DFT results

We ran HSE06 ΔSCF on r2SCAN+rVV10 geometries on a surface Hf atom (bonded to 6 O, and to S of the adsorbate; 1.1 Å below the adsorbate-free surface's top heavy atom) beside intact adsorbed BuSH on bare monoclinic HfO2(-111) (coverage 0.76 per nm²) (remark: its lab check passed, but had no case like this; its calibration, in a metal, may not carry over; less sure for a transition metal in a compound) and found that its Hf 4f7/2 binding energy (referenced to the vacuum level of the adsorbate-free surface, calibrated to one measured line) is 21.71 eV.